Q: What does r²SCAN+rVV10 give for Ti$_3$GeO$_8$(1 0 1) surface in P-4m2, no. 115?
A: The surface energy is 1.01 J/m².

Q: What does r2SCAN give for RuNiLaP$_2$(1 0 3) surface in I-4m2, no. 119?
A: The surface energy is 0.98 J/m².

Q: What does r2SCAN give for CaGeP$_2$S$_6$(0 0 1) surface in P1, no. 1?
A: The surface energy is 0.02 J/m².

Q: What does r2SCAN give for LaLi$_6$Sb$_3$(0001) surface in R-3m, no. 166?
A: The surface energy is 0.49 J/m².

Q: What does r2SCAN give for Pt$_2$OS(1 0 0) surface in P-4m2, no. 115?
A: The surface energy is 1.36 J/m².

Q: What does r²SCAN+U give for Cu$_3$BO$_3$(01-12) surface in R-3c, no. 167?
A: The surface energy is 0.41 J/m².

Q: What does r²SCAN+U give for Rh$_3$Fe$_2$LiO$_8$(0001) surface in R-3m, no. 166?
A: The surface energy is 0.99 J/m².

Q: What does r²SCAN+rVV10 give for the (01-15) surface of KAu3SnSi2Te6 in R3?
A: The surface energy is 0.35 J/m².

Q: What does r2SCAN give for the (110) surface of LuZrPd6 in Fm-3m?
A: The surface energy is 1.90 J/m².

Task: estimate the r2SCAN result for Au$_2$Pd$_{15}$La$_2$(0001) surface in R-3m, no. 166.
Answer: surface energy 1.42 J/m²

Task: estimate the r²SCAN+rVV10 result for Zn$_4$MgS$_5$(1 0 0) surface in I-4, no. 82.
Answer: surface energy 0.87 J/m²

Q: What does r2SCAN give for D019 GaTi$_3$(20-21) surface?
A: The surface energy is 2.03 J/m².

Q: What does r²SCAN+rVV10 give for PtRh$_3$Y$_4$SbTe$_3$(11-23) surface in R3m, no. 160?
A: The surface energy is 1.35 J/m².

Q: What does r²SCAN+rVV10 give for the (021) surface of TlNbI3BrCl2 in P1?
A: The surface energy is 0.16 J/m².

Q: What does r2SCAN give for SnBaTeO$_6$(0001) surface in P312, no. 149?
A: The surface energy is 0.82 J/m².

Task: estimate the r²SCAN+rVV10 result for Ta$_2$HfSb(2 1 1) surface in P4$_2$/mmc, no. 131.
Answer: surface energy 1.96 J/m²